First-principles data

[Hf(C2H5O2)(OH)5]²⁻ in aqueous solution (octahedral, singlet, ligand bound by 1 alcohol O, protonated at alcohol O; ligand, in any protonation state: ethylene glycol) was studied in ωB97M-V/SMD//B3LYP-D4 with no outer waters, where its Hf–O Wiberg bond order to the ligand's alcohol group equals 0.73, its lowest Hf–OH WBI equals 0.55 and its highest WBI among the Hf–OH bonds equals 0.65.